First-principles data

Task: estimate the PET-OMat-S (machine-learned potential) result for monoclinic Mg3Zn3S2Te3Se (space group Cm) ([010] axis strained uniaxially by -2%).
Answer: E_strained − E_unstrained 2.002 meV atom⁻¹ and longitudinal stress in uniaxial tension (+) or compression (−) -1.187 GPa

Q: What does GGA-PBEsol give for trigonal ordered Hg0.125Zn0.875S0.75Te0.25 (space group P3m1) (+2% biaxial strain parallel to (0001))?
A: The E_strained − E_unstrained is 6.532 meV atom⁻¹ and the average in-plane stress (σxx + σyy)/2 (tensile > 0) is 2.332 GPa.

Q: What does GFN1-xTB (tight binding) give for trigonal GaAl2PAs2 (space group P3m1) (+2.4% biaxial strain parallel to (0001))?
A: The E_strained − E_unstrained is 9.993 meV atom⁻¹ and the average in-plane stress (σxx + σyy)/2 (tensile > 0) is 2.939 GPa.

Task: estimate the r2SCAN+D3(BJ) result for paraguanajuatite (Bi2Se3) ([0001] axis strained uniaxially by -1.5%).
Answer: E_strained − E_unstrained 0.625 meV atom⁻¹ and longitudinal stress in uniaxial tension (+) or compression (−) -0.464 GPa